Simulation summary

With LDA, we obtain for a free-standing 2D crystal of α-TiNI (2L) a cleaving energy of 0.2 J/m2.

Calculations on CdHg2ZnS4 (cadmium mercury zinc sulfide) (Amm2) with Stillinger-Weber (force field) yield a Hill shear modulus of 27.25 GPa, a Young's modulus (Voigt–Reuss–Hill average) of 71.97 GPa, a highest Gamma-point phonon wavenumber of the calculated cell of 416.9 cm⁻¹, a mixing enthalpy with respect to Amm2 Cd3ZnS4 and Amm2 Hg3ZnS4 of -0.777 meV/atom, a VRH Poisson's ratio of 0.321 and a speed of sound (longitudinal, polycrystalline) of 4.078 km s⁻¹.